Simulation summary

PBE0-D3(BJ)/SMD//B3LYP-D4 gives the aqueous cleavage of the Si-H bond of Si(OH)-H on an edge of a ten-atom cage cut from silicon and capped with H, as on a (100) face (a cluster model of silicon) by HF2⁻ with NH4⁺ (microsolvated by 3 additional H2O, c(preassociated etchant) = 1 mol/L, competing associative path, not the lowest path found) (remark: this method missed its lab check; rough, as a constrained structure stands in for a saddle) a ΔG‡(25 °C, largest rise from reactants or any earlier minimum) of 93.3 kJ mol⁻¹.
r2SCAN+rVV10 gives InMe3 adsorbed on bare tetragonal SrTiO3(001), SrO-ended (adsorbed without dissociation, 0.83/nm²) (remark: the real surface's reconstruction is left out) a shortest bond from adsorbate C to surface Sr of 2.92 Å, a shortest bond from adsorbate In to surface O of 2.14 Å and a largest change in In–C bond distance upon adsorption of 0.055 Å.
r2SCAN+rVV10 predicts that the band of the bend of OH bonded to Ga and In (mixed with the Si-O stretch of OH bonded to Si; the lower in wavenumber of 2 such; one mode per cell) at the reacting site after the step O-SiH3* + H2O → O-SiH2(OH)* + H2 (earlier: SiH3(NiPr2) binds at O-H and loses NiPr2 as HNiPr2) on amorphous InGaZnO<sub>4</sub> surface carrying 6.9 × 10¹⁴ OH/cm² (A<sub>cell</sub> = 1.2 nm²) (remark: not checked against measurements; one small patch, and a learned potential made the glass; the product may have lower forms) has an infrared band strength per cell for out-of-plane polarisation of 13 km/mol.
r2SCAN+rVV10 predicts that a Cl atom (in Cl2H2O2W; bonded to W; accepting an H bond from O) of the adsorbed product of the step O-WCl3(OH)* + H2O → O-WCl2(OH)2* + HCl (earlier: WCl5 binds at O-H and loses Cl as HCl, then H2O replaces the grafted group's Cl with OH, releasing HCl) on α-cristobalite SiO2(101) with 4.9 single silanols per nm² (coverage 0.61 per nm²) (remark: the product may have lower forms) has a bonded Cl–W distance of 2.45 Å, a H···A hydrogen-bond length (accepted from O) of 2.14 Å and a height relative to the topmost heavy atom of the surface before adsorption of 1.4 Å.
DFT (r2SCAN) gives a Zn atom (bonded to 4 O; 3.01 Å from the defect) at an O vacancy (charge +2; the missing O was bonded to 1 In and 3 Zn; nearest metals Zn at 2.3 Å, In at 2.4 Å, Zn at 2.8 Å, Zn at 2.9 Å and Zn at 3.0 Å) in a-InZnO (In:Zn = 1:2) (remark: such values missed their lab check; a learned potential made the glass) a ⁶⁷Zn quadrupolar coupling constant C_Q of -18.1 MHz and an electric-field-gradient (EFG) asymmetry η of 0.65.
ωB97M-V/C-PCM//B3LYP-D4 predicts that the aqueous cleavage of the Zr-O bond of ZrF3-OSi(OH)3 (a cluster model of a silicate of Zr) by acid hydrolysis with H3O⁺ (3 further explicit waters, etchant at 1 mol/L, hydrolysis) (remark: this method missed its lab check; B3LYP-D4 and ωB97M-V disagree, so the saddle may be misplaced; the metal has fewer neighbors than in many solids, so may react far more easily than its film; the metal may hold too few waters; ωB97M-V's barriers on metals are below measured ones; forms with a further bridge, which can be much lower, were left out) has a ΔG‡(25 °C, largest rise from reactants or any earlier minimum) of 0.0 kJ mol⁻¹ and a log₁₀(k<sub>TST</sub>/s⁻¹) per bond (25 °C, [etchant] = 1 M) of 12.8.
PBEsol (partly with r2SCAN force constants) + T-matrix and Boltzmann transport gives the point defect Nb<sub>Ga</sub> in hexagonal GaN (charge state +1, 1 unpaired electron, free-carrier scattering neglected, defect concentration 1×10²⁰ cm⁻³, directionally averaged) (remark: the same calculation in r2SCAN missed its lab check on dopants that give free carriers; leaves out scattering by the defect's spin or reorientation; from a small supercell, whose images affect the defect strongly; sensitive to a small gap between the defect's levels) a lattice thermal conductivity κ<sub>L</sub> at 300 K in the mass-only approximation for defect scattering of 195 W m⁻¹ K⁻¹.
r2SCAN+rVV10 gives gallium-doped wurtzite ZnO (12.5% of the cation sites) with 6.25% compensating cation vacancies (stress-free, one Zn<sub>39</sub>Ga<sub>6</sub>O<sub>48</sub> SQS, homogeneous ferroelectric reversal along the path through the layered-hexagonal nonpolar reference) a P<sub>sp</sub> (half the switching charge along c) of 80.4 μC/cm2, a mean anion shift relative to the cation sublattice of 1.166 Å and an effective charge per anion over the polarization reversal path of -2.00 e.
DFT (PBEsol) gives Ta_4 on clean TaC(100) (most stable structure located, not reacted with the substrate) (remark: the same calculation in r2SCAN+rVV10 missed its lab check; the intact adatom is only metastable) a cluster binding energy per atom vs. separated adatoms on the surface (positive = bound) of 1.88 eV.
LAK on r2SCAN geometries predicts that a Zn atom (bonded to 4 O; 2.48 Å from the defect) at an O vacancy holding two H (charge +2; as one H on metal and a hydroxyl; the missing O was bonded to 1 Ga and 3 Zn; nearest metals Ga at 1.8 Å, Zn at 1.9 Å, Zn at 2.5 Å, Ga at 3.2 Å and Zn at 3.2 Å) in a-GaZnO (Ga:Zn = 1:5) (remark: such values missed their lab check; a learned potential made the glass) has a ⁶⁷Zn quadrupolar coupling constant C_Q of -26.6 MHz.
RPBE on r2SCAN geometries gives the point defect Zr<sub>Mo</sub> in MoP (space group #187) (Δμ<sub>i</sub> ≤ 0 and vacancy E<sub>f</sub> ≥ 0 as the only bounds on the rich limits, no limits from other compounds) (remark: not checked against measurements) a Zr impurity formation energy in the Mo-rich limit, referenced to bulk Zr of -0.68 eV and a Zr impurity formation energy in the P-rich limit, referenced to bulk Zr of -1.94 eV.
r2SCAN+rVV10 gives a bilayer of GaSe-type GaInTe2 (Te-In-Ga-Te from the bottom) on GaSe-type GaInTe2 (Te-Ga-In-Te from the bottom) sliding from AbbA BccB to AbbA CaaC stacking (sites labeled bottom to top, uppercase for anions and lowercase for cations) (remark: not checked against measurements) an E<sub>barrier</sub>/A for interlayer sliding of 1.229 meV Å⁻², a 2D stiffness coefficient C11 of a single layer of 56.8 N/m and a 2D stiffness coefficient C12 of a single layer of 14.6 N/m.